First-principles data

CdPbTe2 [P3m1] by r2SCAN+D3(BJ) -> calculated energy band gap 0.95 eV
Bi5Sb3 [R3m], +1.6% uniaxial strain along [11-20] by PW91 -> volume 35.4 A^3/atom
MoNbN2 [P-6m2] by DFT (LDA) -> average DOS within approximately ±0.2 eV of the Fermi level 0.462 states/eV per atom, average Fermi velocity 3.819 10⁵ m/s
ordered CoGe0.25Si0.75 [R3], +1% uniaxial strain parallel to [0001] by MACE-MPA-0 (machine-learned potential) (remark: without LO-TO splitting) -> ω_max(Γ) 401 1/cm
ordered Sc0.5Al0.5N [R3m], at 1.5 GPa by SevenNet-l3i5 (machine-learned potential) -> volume 12.6 A^3/atom
Fe5CoB6 [Amm2], +3.6% biaxial strain in the (100) plane by DFT-PBE -> a 8.627 Å, lattice parameter b 2.990 Å, unit-cell parameter c 7.701 Å, ρ_calc 6.737 g cm⁻³, average nearest-neighbour interatomic distance 1.968 Å, shortest Fe nearest-neighbour distance 2.138 Å
Ga2AlNAs2 [P3m1], -0.75% biaxial strain in the (0001) plane by DFT-PBE -> average DOS within approximately ±0.2 eV of the Fermi level 0.106 states/eV per atom, energy relative to the unstrained structure 1.191 meV/atom, average in-plane stress (tensile positive) -1.136 GPa
cadmium selenate [Cmcm] by DFT (r2SCAN) -> calculated Eg (direct) 2.995 eV
tetragonal hafnium(IV) oxide, at 9 GPa by DFT-PBEsol -> enthalpy relative to the fluorite phase -10.18 meV/atom
delta′-niobium(III) nitride [P63/mmc], [0001] axis strained by +3%, remaining dimensions unchanged by DFT-PBEsol -> average DOS within approximately ±0.2 eV of the Fermi level 0.199 states/eV per atom, average Fermi velocity 4.163 10⁵ m/s, energy relative to the unstrained structure 17.99 meV/atom, stress along the uniaxial loading direction (positive for tension) 18.42 GPa
ZrGeSi [F222], in the unit cell of TiGeSi by DFT (LDA) -> average DOS within approximately ±0.2 eV of the Fermi level 0.309 states/eV per atom
GeSnO2 [P21/m], at 9 GPa by PBE+D3(BJ) -> ρ_calc 6.758 g cm⁻³, average nearest-neighbour interatomic distance 2.020 Å, mean distance between the germanium site and the 4 closest atoms 2.035 Å